Simulation summary

With rev-vdW-DF2, we obtain for bond cleavage in Ta(CH3O)4(NH)* yielding Ta(CH3O)4N* + H* on ε-TaN(10-11) terminated by N atoms a N-H separation at the saddle point for the dissociating bond of 1.44 Å, a transition-state imaginary-mode wavenumber with immobile slab atoms, sign dropped of 1382 cm^-1, a q_ads(TS), net Bader charge of -1.22 e and a zero-point vibrational energy correction to the forward reaction barrier of -0.17 eV. Calculations on the decomposition of NH3* into NH2* and H* over Ru(0001) with MeCp preadsorbed at 1.9 × 10¹⁴ cm⁻² (1.59 nm² cell) with rev-vdW-DF2 yield a N-H separation at the saddle point for the dissociating bond of 1.54 Å, a transition-state imaginary-mode wavenumber with immobile slab atoms, sign dropped of 1159 cm^-1, a q_ads(TS), net Bader charge of -0.29 e and a zero-point vibrational energy correction to the forward reaction barrier of -0.25 eV. With rev-vdW-DF2, we obtain for the reaction Hf(N(CH3)2)2(NH2)(Cp)* → Hf(HN(CH3)2)(N(CH3)2)Cp(NH)* on Hf/N-terminated HfN(100) (remark: a much lower path may exist) a N-H separation at the saddle point for the dissociating bond of 1.29 Å, a N-H bond length in the transition state (forming bond) of 1.36 Å, a transition-state imaginary-mode wavenumber with immobile slab atoms, sign dropped of 1289 cm^-1, a q_ads(TS), net Bader charge of -1.04 e and a zero-point vibrational energy correction to the forward reaction barrier of -0.24 eV. Calculations on NH3* → NH2* + H* on Cp-precovered Ir(111) (1.2 Cp/nm²) (1.61 nm² cell) with rev-vdW-DF2 yield a N-H separation at the saddle point for the dissociating bond of 1.65 Å, a transition-state imaginary-mode wavenumber with immobile slab atoms, sign dropped of 810 cm^-1, a q_ads(TS), net Bader charge of -0.12 e and a zero-point vibrational energy correction to the forward reaction barrier of -0.23 eV. With rev-vdW-DF2, we obtain for the reaction HiPr-amd* → iPr-amd* + H* on Al/Cu-terminated η2-CuAl(001) (axes b < c < a) (HiPr-amd: N,N'-diisopropylacetamidine, iPr-amd: N,N'-diisopropylacetamidinate) (remark: the barrier may be far too high, as the path may not begin at the reactant's lowest pose) a N-H separation at the saddle point for the dissociating bond of 1.51 Å, a transition-state imaginary-mode wavenumber with immobile slab atoms, sign dropped of 1249 cm^-1, a q_ads(TS), net Bader charge of -0.87 e and a zero-point vibrational energy correction to the forward reaction barrier of -0.19 eV. Calculations on the NH2* + O* → NH* + OH* reaction on the tetragonal polymorph of MoSi2, (110) surface, Mo/Si-terminated with rev-vdW-DF2 yield a N-H separation at the saddle point for the dissociating bond of 2.13 Å, a H-O bond length in the transition state (forming bond) of 0.98 Å, a transition-state imaginary-mode wavenumber with immobile slab atoms, sign dropped of 173 cm^-1, a q_ads(TS), net Bader charge of -2.05 e and a zero-point vibrational energy correction to the forward reaction barrier of -0.06 eV. With rev-vdW-DF2, we obtain for the reaction Ti(NH2)Cp2* → TiCp2(NH)* + H* on N/Ti-terminated TiN(100) a N-H separation at the saddle point for the dissociating bond of 1.38 Å, a transition-state imaginary-mode wavenumber with immobile slab atoms, sign dropped of 1412 cm^-1, a q_ads(TS), net Bader charge of -0.24 e and a zero-point vibrational energy correction to the forward reaction barrier of -0.14 eV. Calculations on dissociation of adsorbed CHNH into HCN* and H* on Al-terminated ZrAl3(110) (D0₂₃ structure) with rev-vdW-DF2 yield a N-H separation at the saddle point for the dissociating bond of 1.62 Å, a transition-state imaginary-mode wavenumber with immobile slab atoms, sign dropped of 840 cm^-1, a q_ads(TS), net Bader charge of -2.26 e and a zero-point vibrational energy correction to the forward reaction barrier of -0.22 eV.